First-principles data

bare Ru(0001) vs. methylated a-SiO2 as a SiOCH model (2.8 nm⁻² Si-CH3, 1.4 nm⁻² OH), initial uptake of (2,4-dimethylpentadienyl)(ethylcyclopentadienyl)ruthenium after the inhibitor butanal (100 Pa; a layer with a one-molecule gap in each cell wherever it stays), precursor at 10 Pa by transition-state theory on r2SCAN+rVV10 (no better than guessing on published processes) (remark: this method missed its lab check on sticking probabilities; first steps on ideal surfaces, not a film's selectivity; one patch of a glass that a learned potential made; the slab may have a lower form; this approach missed its lab check on selectivity; uptake on Ru(0001) may be too high; uptake on SiOCH may be too low) => log10[uptake rate on Ru(0001) / uptake rate on SiOCH] at 250 °C 9.1, log10[uptake rate on Ru(0001) / uptake rate on SiOCH] at 350 °C 7.1